DFT results

formula  symmetry  system  functional  remark  result
GaSF  Pnnm  sheet, 1 layer  HSE06+D3  -  ionisation energy 9.41 eV
V5Cr4Ni  P4/mmm  -  PBEsol  without LO-TO splitting  top zone-centre optical mode 340 cm^-1
Mn₈GaGe₃  Amm2  -  PBEsol  doubtful: the cell and its end members may not have kept one structure  excess enthalpy over a mechanical mixture of I4/mmm Mn₂Ge and I4/mmm Mn₂Ga -0.905 meV atom⁻¹
YPd₅Al₂  Fmmm  Al-site Ni (Ni_{Al}), 1/8 substitution  HSE06  -  substitutional energy 2.40 eV
argutite (GeO₂)  -  Ge-site Te (Te_{Ge}), 1/8 substitution  vdW-DF3-opt1  -  substitutional energy 4.52 eV
SnGe2Si4  Imm2  neutral Si-on-Ge antisite (next to 2 Ge and 2 Sn), 28-atom cell  HSEsol  -  theoretical maximum gap around the Fermi energy 0.582 eV; theoretical HOMO-LUMO gap 0.582 eV
PdNiF₂(112̄0) surface  R3̄m  5.7 Å thick  HSE06  -  total magnetic moment per atom 0.25 Bohr magnetons per atom
BaSrZnAl  R3m  -  r2SCAN  -  mean atomic volume 38.5 Å^3/atom